Compound; Symmetry; Case; Theory; Remark; Result
V₂CrS₄; P1̄; P dopant on a S site (5-fold site), 1 of 16 replaced; PBEsol+DMFT; -; "largest lasting moment of a d shell in the paramagnet 2.812 μB; largest instantaneous moment of a d shell 3.148 μB"
MnSrSb₂; P4/nmm; (1 0 0) slab, thickness t = 6.5 Å; PBEsol+DMFT; not the ground state; "largest lasting moment of a d shell in the paramagnet 3.166 μB; largest instantaneous moment of a d shell 3.398 μB"
NiMg₂Br₆; C2/m; sheet, 2L; PBEsol+DMFT; -; "largest lasting moment of a d shell in the paramagnet 1.884 μB; largest instantaneous moment of a d shell 1.916 μB"
RhAsS; P213; -; PBEsol+DMFT; -; "largest lasting moment of a d shell in the paramagnet 0.004 μB; largest instantaneous moment of a d shell 1.176 μB"
NiC₂N₂SeS; Cm; -; PBEsol+DMFT; -; "largest lasting moment of a d shell in the paramagnet 1.749 μB; largest instantaneous moment of a d shell 1.835 μB"
CrCuSr₂O₃S; P4/nmm; -; PBEsol+DMFT; -; "largest lasting moment of a d shell in the paramagnet 2.883 μB; largest instantaneous moment of a d shell 3.031 μB"
Ti2PtAl3; P63/mmc; (10-10) surface, 8.9 Å film; PBEsol+DMFT; -; "largest lasting moment of a d shell in the paramagnet 0.420 μB; largest instantaneous moment of a d shell 1.692 μB; mass enhancement of the quasiparticles 1.334"
Co₅Cr₃; Cmmm; -; PBEsol+DMFT; -; "largest lasting moment of a d shell in the paramagnet 0.634 μB; largest instantaneous moment of a d shell 2.247 μB; mass enhancement of the quasiparticles 1.766"
RuDyAsO; P4/nmm; -; PBEsol+DMFT; -; "largest lasting moment of a d shell in the paramagnet 0.037 μB; largest instantaneous moment of a d shell 1.476 μB; mass enhancement of the quasiparticles 1.153"
ordered Zr₀.₅Ti₀.₅As; R3m; (112̄0) slab, thickness t = 5.5 Å; PBEsol+DMFT; -; "largest lasting moment of a d shell in the paramagnet 0.170 μB; largest instantaneous moment of a d shell 1.615 μB; mass enhancement of the quasiparticles 1.111"
Au₄Nb; -; (0001) film, approx. thickness: 12 Å, orientation: {111} (parent cubic basis), substitution: Hg for outermost Au; PBEsol+DMFT; -; "largest lasting moment of a d shell in the paramagnet 0.139 μB; largest instantaneous moment of a d shell 1.754 μB; mass enhancement of the quasiparticles 1.081"
AlFe₂B₂; Cmmm; -; PBEsol+DMFT; -; "largest lasting moment of a d shell in the paramagnet 0.659 μB; largest instantaneous moment of a d shell 1.765 μB"
Mn₂YPN; Cmcm; (1 0 0) slab, thickness t = 3.6 Å; PBEsol+DMFT; -; "largest lasting moment of a d shell in the paramagnet 3.979 μB; largest instantaneous moment of a d shell 4.065 μB"
GaPdHf₄; P4/mcc; Cd dopant on a Pd site, 1 of 4 replaced; PBEsol+DMFT; -; "largest lasting moment of a d shell in the paramagnet 0.019 μB; largest instantaneous moment of a d shell 0.823 μB"
stannite-type CdCu₂SiTe₄; -; Mo dopant on a Cu site, 1 of 8 replaced; PBEsol+DMFT; -; "largest lasting moment of a d shell in the paramagnet 1.942 μB; largest instantaneous moment of a d shell 2.454 μB"
Ni₂PtCo₂; R3̄m; -; PBEsol+DMFT; -; "largest lasting moment of a d shell in the paramagnet 1.401 μB; largest instantaneous moment of a d shell 1.816 μB; mass enhancement of the quasiparticles 3.610"
ZnCoY₂; Fm3̄m; neutral antisite Zn on the Y sublattice, simulation box of 32 atoms; PBEsol+DMFT; -; "largest lasting moment of a d shell in the paramagnet 0.594 μB; largest instantaneous moment of a d shell 1.544 μB"
Ga₂Fe₃; -; (10-11) film, thickness of about 8 Å, with substitution of the outermost Fe by Mo; PBEsol+DMFT; -; "largest lasting moment of a d shell in the paramagnet 1.375 μB; largest instantaneous moment of a d shell 2.126 μB; mass enhancement of the quasiparticles 2.296"
L12 Ir₃Ti; -; La dopant on a Ti site, 1 of 8 replaced; PBEsol+DMFT; -; "largest lasting moment of a d shell in the paramagnet 0.051 μB; largest instantaneous moment of a d shell 1.565 μB"
C40 CrSi₂; P6₂22; -; PBEsol+DMFT; -; "largest lasting moment of a d shell in the paramagnet 0.000 μB; largest instantaneous moment of a d shell 1.807 μB"
Sn₂NiY₆; P6̄2m; -; PBEsol+DMFT; -; "largest lasting moment of a d shell in the paramagnet 0.053 μB; largest instantaneous moment of a d shell 1.039 μB"
Fe₂B; I4/mcm; Mg dopant on a Fe site, 1 of 16 replaced; PBEsol+DMFT; -; "largest lasting moment of a d shell in the paramagnet 0.968 μB; largest instantaneous moment of a d shell 1.968 μB"
MoGeO4; I41md; (110) surface, 6.8 Å film; PBEsol+DMFT; -; "largest lasting moment of a d shell in the paramagnet 0.209 μB; largest instantaneous moment of a d shell 1.582 μB"
Co2Ni3; I4/mmm; -; PBEsol+DMFT; -; "largest lasting moment of a d shell in the paramagnet 1.050 μB; largest instantaneous moment of a d shell 1.677 μB; mass enhancement of the quasiparticles 2.428"
MnV₂Ti; Immm; -; PBEsol+DMFT; -; "largest lasting moment of a d shell in the paramagnet 0.247 μB; largest instantaneous moment of a d shell 1.907 μB; mass enhancement of the quasiparticles 1.287"
ZnNbSc₂; P4/mmm; Mo dopant on a Nb site, 1 of 8 replaced; PBEsol+DMFT; -; "largest lasting moment of a d shell in the paramagnet 0.214 μB; largest instantaneous moment of a d shell 1.839 μB"
MoNa₂Cl₅F; Cm; -; PBEsol+DMFT; -; "largest lasting moment of a d shell in the paramagnet 1.865 μB; largest instantaneous moment of a d shell 2.243 μB"
MoWSSe₃; R3m; F dopant on a S site, 1 of 4 replaced; PBEsol+DMFT; -; "largest lasting moment of a d shell in the paramagnet 0.255 μB; largest instantaneous moment of a d shell 1.781 μB"
Rh₄Fe; I4/mmm; Ni dopant on a Fe site, 1 of 5 replaced; PBEsol+DMFT; not the ground state; "largest lasting moment of a d shell in the paramagnet 2.437 μB; largest instantaneous moment of a d shell 2.748 μB"
PdBaSbO₆; P312; neutral vacant O site, simulation box of 27 atoms; PBEsol+DMFT; -; "largest lasting moment of a d shell in the paramagnet 0.019 μB; largest instantaneous moment of a d shell 1.112 μB"
Ni₄Co₄Fe; I4/mmm; -; PBEsol+DMFT; -; "largest lasting moment of a d shell in the paramagnet 2.246 μB; largest instantaneous moment of a d shell 2.599 μB"
Pd₂Co; Immm; -; PBEsol+DMFT; -; "largest lasting moment of a d shell in the paramagnet 1.864 μB; largest instantaneous moment of a d shell 1.988 μB"